| crystal | space group | case | method | remark | result |
|---|---|---|---|---|---|
| chalcopyrite CuBSe<sub>2</sub> | I-42d | manganese replacing boron, 1/10 substitution | DFT-r2SCAN | - | net spin magnetisation per cell 4.058 μB; max. atomic spin moment m<sub>s</sub> 4.091 μB |
| gold silver fluoride AuAgF<sub>6</sub> | P312 | sulfur replacing fluorine, 1/18 substitution | r2SCAN+D3(BJ) | - | net spin magnetisation per cell 1 μB; max. atomic spin moment m<sub>s</sub> 0.684 μB |
| Ag<sub>2</sub>ZnSnS<sub>3</sub>Te | P1 | arsenic replacing tellurium, 1/4 substitution | r2SCAN+rVV10 | - | net spin magnetisation per cell 1 μB; max. atomic spin moment m<sub>s</sub> 0.283 μB |
| wolframite-type ScTaO<sub>4</sub> | - | platinum replacing scandium, 1/4 substitution | DFT (LDA) | doubtful: the moment doesn't fit the electron count, so bands are partly filled on this k-mesh | net spin magnetisation per cell 0.685 μB; max. atomic spin moment m<sub>s</sub> 0.367 μB |
| indium manganese gallium fluoride InMnGaF<sub>6</sub> | P312 | neutral lithium interstitial defect, supercell size: 27 atoms | Hartree-Fock | - | net spin magnetisation per cell 14 μB; max. atomic spin moment m<sub>s</sub> 4.577 μB |
| lithium iridium oxide Li<sub>3</sub>IrO<sub>4</sub> | P-1 | neutral missing lithium atom (site 2 of 2), supercell size: 32 atoms | DFT (LDA) | doubtful: the moment doesn't fit the electron count, so bands are partly filled on this k-mesh | net spin magnetisation per cell 0.688 μB; max. atomic spin moment m<sub>s</sub> 0.869 μB |
| TeOF<sub>2</sub> | Pca2<sub>1</sub> | nitrogen replacing oxygen, 12.5% N-doped | MGGAC | - | net spin magnetisation per cell 0.995 μB; max. atomic spin moment m<sub>s</sub> 0.627 μB |
| Hf-Mn-Al compound HfMn<sub>4</sub>Al | F-43m | zinc replacing manganese, 1/16 substitution | DFT-PBEsol | doubtful: two programs disagree under PBEsol | net spin magnetisation per cell 2.443 μB |
| barium rhodium bismuth oxide Ba<sub>3</sub>Rh<sub>2</sub>BiO<sub>9</sub> | P-3m1 | neutral missing oxygen atom (next to 1 Rh), supercell size: 30 atoms | DFT-r2SCAN | - | net spin magnetisation per cell 4 μB; max. atomic spin moment m<sub>s</sub> 0.730 μB |
| Ba3NbFe2O9 | P-3m1 | neutral Fe vacancy, 30-atom cell | DFT-r2SCAN | - | net spin magnetisation per cell 10 μB; max. atomic spin moment m<sub>s</sub> 3.038 μB |
| K3TaSeTe3 | R3m | neutral Te-on-Ta antisite, 32-atom cell | DFT-PBEsol | doubtful: the moment doesn't fit the electron count, so bands are partly filled on this k-mesh | net spin magnetisation per cell 0.728 μB; max. atomic spin moment m<sub>s</sub> 0.115 μB |
| indium gallium selenide In<sub>5</sub>GaSe<sub>6</sub> | P3m1 | lead replacing indium (site 2 of 5), 1/20 substitution | r2SCAN+D3(BJ) | doubtful: the moment doesn't fit the electron count, so bands are partly filled on this k-mesh | net spin magnetisation per cell 0.778 μB; max. atomic spin moment m<sub>s</sub> 0.120 μB |